| Formula | Space group | Case | Theory | Remark | Result |
|---|---|---|---|---|---|
| monoclinic BeZnCd4Te6 | Cm, no. 8 | - | r²SCAN | - | harmonic mean of the directional hole effective masses 0.284 m0 |
| TiCuAl4 | P3m1 | - | r²SCAN | doubtful: two programs disagree under PBEsol | c 13.39 Å |
| NaLiH6PtO6 | P3 | - | MACE-MPA-0+D3(BJ) (machine-learned potential) | - | volume 8 Å3/atom |
| ScInN2 | P4/nmm | +1.5% biaxial strain in the (001) plane, other dimensions held | PBEsol | - | calculated lowest direct band-gap energy E_dir 0.578 eV |
| tetragonal aluminium monoxycarbide | I-42d, no. 122 | - | WC | doubtful: it includes the strain energy of another functional's geometry | heat of formation -1.3 eV atom⁻¹ |
| monoclinic Ba2N2Br | C2/c, no. 15 | [100] axis strained uniaxially by -2.4% | r²SCAN | - | volume 25 Å3/atom |
| tetragonal ordered Hg0.25Mg0.75S | P-4m2, no. 115 | - | PET-OMAD-S (machine-learned potential) | - | K0 56 GPa |
| cubic PdCuSn2 | Fm-3m, no. 225 | - | LDA | without LO-TO splitting | top zone-centre optical mode 116 cm-1 |